Calculated properties

Task: estimate the rev-vdW-DF2//r2SCAN+rVV10 result for the etch step (*O)3Si(NH2) + HCl(g) → (*O)3SiCl + NH3(g) (HCl replacing NH2) on (101) α-cristobalite SiO2 bearing 4.9 NH2 groups per nm² (1.63 nm² cell) (remark: r2SCAN+rVV10 missed its lab check on barriers; a higher saddle may lie on the way; a lower path may exist; the saddle covers only a later part of the step; the saddle covers only part of the step; the surface is metastable, as it has a lower form).
Answer: reverse barrier (from the adsorbed products) 1.03 eV

Q: What does rev-vdW-DF2//r2SCAN+rVV10 give for the etch step Cl(g) → Cl (on its neighbour Si), with the surface's Si-Si parted (the first reaction of Cl• near the Si-Si back bond of (*Si)2(*SiH)SiCl) on Si(100)(2×1)-H, one H atop each dimer atom (1.18 nm² cell) (remark: r2SCAN+rVV10 missed its lab check on barriers; a barrierless path may exist; another bond may react more easily; its electronic state is in doubt; semilocal DFT tends to lower or remove radicals' barriers; the etchant has already bound at the start; the path was followed in a higher electronic state; the saddle covers only part of the step; the saddle may be that of another motion)?
A: The reverse barrier is 0.08 eV.